First-principles data

Within r2SCAN+rVV10, TlIn3Te5 (R32) is found to have a bulk modulus of 20 GPa. Within DFT (r2SCAN), Ti3O5 (Cmcm) is found to have a bulk modulus of 195 GPa. Within r2SCAN+rVV10, InSbS (C2/m) is found to have a bulk modulus of 20 GPa. Within DFT (r2SCAN), BeV4Se8 (F-43m) is found to have a bulk modulus of 68 GPa. Within r2SCAN+rVV10, NbTeCl3OF4 (Cm) is found to have a bulk modulus of 27 GPa. Y3Ta2NbO12 (C2/c) was studied in DFT (r2SCAN), where its bulk modulus equals 159 GPa. Within r2SCAN+rVV10, HgSbTeO6 (P312) is found to have a bulk modulus of 99 GPa. Ti3MoC4 (Pm-3m) was studied in DFT (r2SCAN), where its bulk modulus equals 290 GPa. GdMnNi2Cu2 (Imm2) was studied in DFT (r2SCAN), where its bulk modulus equals 127 GPa. Within DFT (r2SCAN), Al3ReO8 (Cmmm) is found to have a bulk modulus of 219 GPa. Li4ZnP2 (P63mc) was studied in r2SCAN+rVV10, where its bulk modulus equals 51 GPa. Within r2SCAN+rVV10, Mg2TiN2 (P-3m1) is found to have a bulk modulus of 130 GPa. Within DFT (r2SCAN), LuScAl6 (Fm-3m) is found to have a bulk modulus of 91 GPa. Within DFT-PBEsol, Ba3Pd2S (Cmmm) is found to have a bulk modulus of 36 GPa. Ca4Tm9H4O8F15 (P21/m) was studied in DFT (r2SCAN), where its bulk modulus equals 115 GPa. NdNiGe2 (Cmcm) was studied in DFT (r2SCAN), where its bulk modulus equals 106 GPa.